## Zr$_{4}$InC$_{2}$S in P-6m2
HSE06 results
density of states within about 0.2 eV of the Fermi level: 0.174 states/eV per atom

## SrAuAl3 in I4mm
r2SCAN results
density of states within about 0.2 eV of the Fermi level: 0.352 states/eV per atom
Drude plasma energy (mean over directions): 5.437 eV
Drude plasma energy (in the basal plane): 5.479 eV
resistivity times mean free path, ρλ (mean over directions): 14.10 10⁻¹⁶ Ω m²
resistivity times mean free path, ρλ (in the basal plane): 13.37 10⁻¹⁶ Ω m²
resistivity times mean free path, ρλ (along c): 15.82 10⁻¹⁶ Ω m²

## Pd$_{5}$Sn in R32
r2SCAN results
density of states within about 0.2 eV of the Fermi level: 0.583 states/eV per atom

## T′-lanthanum cuprate, -1.5% biaxial strain in the (100) plane
PBEsol results
density of states within about 0.2 eV of the Fermi level: 0.161 states/eV per atom
energy relative to the unstrained cell: 4.104 meV/atom
mean in-plane stress, positive in tension: -3.243 GPa

## Ta3RuN4 in P-6m2
PBEsol results
density of states within about 0.2 eV of the Fermi level: 0.466 states/eV per atom

## Sr2IrZnC in P4/mmm
MS0 results
density of states within about 0.2 eV of the Fermi level: 0.469 states/eV per atom

## LaAuGa3 in I4mm, on the lattice of LaNiGa3
PBEsol results
density of states within about 0.2 eV of the Fermi level: 0.257 states/eV per atom
Drude plasma energy (mean over directions): 4.422 eV
Drude plasma energy (in the basal plane): 4.459 eV
Drude plasma energy (along c): 4.347 eV
resistivity times mean free path, ρλ (mean over directions): 19.90 10⁻¹⁶ Ω m²
resistivity times mean free path, ρλ (in the basal plane): 19.48 10⁻¹⁶ Ω m²

## PtAu$_{5}$ in C2/m, at 8 GPa
PBEsol results
density of states within about 0.2 eV of the Fermi level: 0.346 states/eV per atom

## HfNb3C2P2 in P3m1
BEEF-vdW results
density of states within about 0.2 eV of the Fermi level: 0.255 states/eV per atom

## W$_{4}$Rh in I4/mmm
r²SCAN+SOC results
density of states within about 0.2 eV of the Fermi level: 1.220 states/eV per atom

## LaScPt$_{2}$Zn in I-4m2
r2SCAN results
density of states within about 0.2 eV of the Fermi level: 0.675 states/eV per atom

## Ti2WC2 in R3m
PBEsol results
density of states within about 0.2 eV of the Fermi level: 0.272 states/eV per atom
shear modulus (Hill average): 142.8 GPa
Young's modulus (Hill average): 360.5 GPa
elastic constant C11: 453.0 GPa
elastic constant C12: 151.2 GPa
elastic constant C13: 148.0 GPa

## Cu$_{3}$SbS$_{2}$Te$_{2}$ in Cmm2
MS-PBEl results
density of states within about 0.2 eV of the Fermi level: 0.258 states/eV per atom

## YbHgSn in P63mc, +2% biaxial strain in the (0001) plane, other dimensions held
PBEsol results
remark: doubtful
density of states within about 0.2 eV of the Fermi level: 1.447 states/eV per atom

## beta-diniobium nitride
BLYP results
density of states within about 0.2 eV of the Fermi level: 0.408 states/eV per atom

## WPd$_{2}$Ag in P4/mmm
LDA results
density of states within about 0.2 eV of the Fermi level: 0.500 states/eV per atom
mean Fermi velocity: 5.837 10⁵ m/s